First-principles data

DFT (r2SCAN) gives ordered Zr0.8Ti0.2N (I4/m) a B_0 of 263 GPa.

DFT (r2SCAN) predicts that LiMgAs (F-43m) has a B_0 of 51 GPa.

DFT (r2SCAN) predicts that MgFePt6 (P4/mmm) has a B_0 of 225 GPa.

DFT (r2SCAN) gives V2AlN (P63/mmc) a B_0 of 171 GPa.

DFT (r2SCAN) predicts that PdCu3Au4 (P4/mmm) has a B_0 of 161 GPa.

DFT (r2SCAN) predicts that CrGe (P213) has a B_0 of 75 GPa.

DFT-PBEsol gives Heusler MgNi2In a B_0 of 123 GPa.

r2SCAN+rVV10 predicts that Ge3Se4 (P212121) has a B_0 of 19 GPa.

DFT (r2SCAN) predicts that Y2AsS (R-3m) has a B_0 of 88 GPa.

r2SCAN+rVV10 predicts that wurtzite HgS has a B_0 of 62 GPa. Experiment gives HgS (phase not stated) a bulk modulus of 68.6 GPa.

DFT (r2SCAN) predicts that Sc2Mn3Al (C2) has a B_0 of 71 GPa.

DFT (r2SCAN) gives Cs3OI (P63/mmc) a B_0 of 10 GPa.